Calculated properties

[DFT (LDA)] Ba2HfTe4 (space group P21/m), V substituting for Hf, 1 in 4: net spin moment of the cell = 1 μB, largest spin moment on one atom = 1.019 μB
[DFT-r2SCAN] kesterite copper zinc germanium sulfide, Ir_Zn center, 1 in 4: net spin moment of the cell = 3 μB, largest spin moment on one atom = 1.456 μB
[DFT-PBEsol] rhombohedral CoI3 (space group R-3, rhombohedral), two-dimensional (2D) nanosheet, 3 layers: mean electron mass = 4.52 electron masses
[PET-OMat-S (machine-learned potential)] YbGa (space group Pm-3m): bulk modulus = 64 GPa
[optB88-vdW] orthorhombic GaAlPd2Mg6 (space group Pmm2, orthorhombic) (remark: doubtful: it includes the strain energy of another functional's geometry): energy of formation = -0.39 eV per atom
[DFT-HSE06] orthorhombic Co7Rh3 (space group Amm2, orthorhombic): density of states within about 0.2 eV of the Fermi level = 0.311 states/eV per atom, spin polarisation near the Fermi level = -22.89 %, largest spin moment on one atom = 2.173 μB
[DFT-PBEsol] Sc2IrO6 (space group P42/mnm): volume = 11.5 Å³ per atom
[DFT-PBEsol] cubic CuMgP (space group F-43m, cubic): lowest optical phonon at the zone centre (negative if imaginary) = 134.4 cm⁻¹, birefringence (extraordinary less ordinary index) = 0.000
[AM05] tetragonal NiZrHf2 (space group P4/mmm, tetragonal), Au_Ni center, 1 in 8 (remark: doubtful: it includes the strain energy of another functional's geometry): substitution energy = 0.00 eV
[DFT (LDA)] BiAlB2O6 (space group C2) (remark: doubtful: it includes the strain energy of another functional's geometry): energy of mixing from BiB3O6 and BiAl3O6 in the C2 structure = -7.925 meV/atom
[DFT-HSE06] orthorhombic SrLi2AsH (space group Cmcm, orthorhombic), V_Sr^{0} center, 40-atom cell (remark: doubtful): net spin moment of the cell = 0.000 μB
[HSEsol] rhombohedral CoCaC2O6 (space group R-3, rhombohedral), V_Co^{0} center, 40-atom cell (remark: doubtful: the result may have an error that comes from the set-up or the analysis): computed widest gap near the Fermi level = 1.702 eV
[HSEsol] V2W (space group P-3m1), (10-10) surface, 7.3 Å film: work function = 3.94 eV
[r²SCAN+D3(BJ)] AlBrI2 (space group Cm), neutral I vacancy (2-fold site), 36-atom cell, from the pure elements: defect formation energy = 4.05 eV
[DFT-PBEsol] LuNiAl2 (space group Cmcm), (001) surface, 10.2 Å film: density of states within about 0.2 eV of the Fermi level = 0.638 states/eV per atom
[HSE12s] tetragonal AlCu3Ni4 (space group I4/mmm, tetragonal), (100) surface plane, 5.4 Å film: density of states within about 0.2 eV of the Fermi level = 0.409 states/eV per atom